Calculated properties

r2SCAN run on AgPd(BF4)2 in C2/m finished: minimum B–F interatomic distance = 1.38 angstrom, minimum Pd–F interatomic distance = 2.20 angstrom, minimum Ag–F interatomic distance = 2.52 angstrom
r2SCAN run on MnAuSe4 in P2/m, #10 finished: shortest Se–Se distance = 2.37 angstrom, minimum Au–Se interatomic distance = 2.50 angstrom, minimum Mn–Se interatomic distance = 2.59 angstrom
r2SCAN+rVV10 run on La4CN in P2/m finished: minimum La–N interatomic distance = 2.55 angstrom, minimum La–C interatomic distance = 2.58 angstrom
r2SCAN run on Li3Hg2PtO6 in C2/m, #12 finished: minimum Pt–O interatomic distance = 1.98 angstrom, minimum Li–O interatomic distance = 1.99 angstrom, minimum Hg–O interatomic distance = 2.37 angstrom